Computed values

Formula & Space group & Functional & Incompressibility [GPa] \\
\hline
Ca2SF2 & P-3m1, no. 164 & HSE & 70 \\